DFT results

Crystal  System  Functional  Remark  Core-level N 1s binding-energy shift (relative to N bonded to 2 H and C in gaseous APTES, after adding the adsorbate-free surface's work function) [eV]
Ru(0001) surface with a monolayer of hydrogen adsorbed at fcc hollow sites  N atom (in C9H24NO3Si, which has no bond to the surface; bonded to 3 H and C; donating an H bond to O) of reacted (3-aminopropyl)triethoxysilane (turned into C9H24NO3Si (with H from the slab, with no bond to the surface)), coverage = 0.63/nm2  RPBE ΔSCF on r²SCAN+rVV10 geometries  not checked against measurements; other products may be lower; a charge-transfer final state, so the main line may lie higher  2.29